| crystal | symmetry | system | functional | result |
|---|---|---|---|---|
| trigonal Zr3S2Se2Te2 | P-3m1, #164 | (0001)-plane biaxial strain: -1% | HSE06+D3(BJ) | density of states within about 0.2 eV of the Fermi level 0.075 states/eV per atom |
| tetragonal Nb3Te2 | I4/mmm, #139 | uniaxial [110] strain of -0.75% | rev-vdW-DF2 | density of states within about 0.2 eV of the Fermi level 0.489 states/eV per atom; energy relative to the unstrained cell 0.829 meV/atom; uniaxial stress, positive in tension -1.487 GPa |